Calculated properties

Crystal  Space group  System  Theory  Remark  Result  expt.
Pd15AgSn4  P4/mmm  Ga substituting for Sn (site 2 of 2), 1 in 8  N12  -  electronic DOS in a window of about ±0.4 eV centered on the Fermi energy 0.682 states/eV per atom  -
CdCu2Se4Si  Pmn21  -  r²SCAN  -  length of lattice vector a 8.016 Å; b lattice parameter 6.810 Å; c lattice constant 6.569 Å  -
Ge2LaMnPd  I-4m2  Pd_{La}^{0}, periodic cell with 25 atoms  r²SCAN  -  electronic DOS in a window of about ±0.4 eV centered on the Fermi energy 0.416 states/eV per atom; spin polarisation near the Fermi level 11.61 %; total magnetization of the cell 19.77 μ_B; highest spin moment of any atom 3.977 μ_B  -
chalcopyrite AgAlS2  I-42d  Ru substituting for Al, 1 in 10  revPBE0  -  calculated widest band gap in the vicinity of the Fermi level 1.937 eV; calculated energy gap between occupied and unoccupied states 1.937 eV; total magnetization of the cell 1 μ_B; highest spin moment of any atom 0.631 μ_B  undoped AgAlS2 (chalcopyrite, I-42d): band gap 3.13 eV
Rb2CdZnF6  Fm-3m  Hg substituting for Cd, 1 in 4  r²SCAN  -  calculated widest band gap in the vicinity of the Fermi level 3.148 eV; calculated energy gap between occupied and unoccupied states 3.148 eV  -
AgCu3  -  (110) film, about 8 Å thick ({100} on the underlying cubic axes), with Pt for the outermost Ag  GGA-PBEsol  -  E_vac − EF 5.0 eV  -
FeLa2LiO6  R-3  Ca_{La}, 1 of 8 replaced  r²SCAN  not the ground state  length of lattice vector a 5.442 Å; c lattice constant 13.03 Å; average nearest-neighbor distance at the 9-coordinate dopant site 2.624 Å; volumetric strain based on volume per atom -0.660 %  -
ZrSn3Se8  P-1  -  r2SCAN+rVV10  -  length of lattice vector a 3.811 Å; b lattice parameter 6.649 Å; c lattice constant 12.96 Å  -
PtRh  R-3m  -  WC  -  electronic DOS in a window of about ±0.2 eV centered on the Fermi energy 1.681 states/eV per atom; mean Fermi velocity ⟨vF⟩ 3.776 10⁵ m/s  -
HHf3O8Sr3  I4/mcm  middle dopant–dopant configuration  r²SCAN  doubtful  total magnetization of the cell 0.188 μ_B; highest spin moment of any atom 0.011 μ_B  -
Co2YZn  R3m  -  SevenNet-l3i5 (machine-learned potential)  -  mean atomic volume 17 Å3/atom  -
Co3Ni3Pt(10-10)  P63/m  slab thickness = 11.5 Å  HSE  -  calculated electronic band gap 0.0 eV  -
Sr3PdSn3Bi2  P31m  neutral Sr vacancy, 27-atom cell, from the pure elements  DFT-LDA  doubtful: it includes the strain energy of another functional's geometry  E_f 3.1 eV  -
Au2Ti  I4/mmm  Y_{Ti}, 1 of 9 replaced  r²SCAN  -  length of lattice vector a 3.468 Å; c lattice constant 8.632 Å; average nearest-neighbor distance at the 10-coordinate dopant site 2.890 Å; volumetric strain based on volume per atom 2.549 %  -
AsBr6Cs2Na  Fm-3m  Cu_{i}^{0}, periodic cell with 30 atoms  r²SCAN  -  total magnetization of the cell 1 μ_B; highest spin moment of any atom 0.264 μ_B  -
copper gallium telluride(11-20)  P3m1  slab thickness = 6.4 Å  HSE  doubtful: this k-mesh is coarse for a metal  valence band maximum below the vacuum level 5.4 eV  -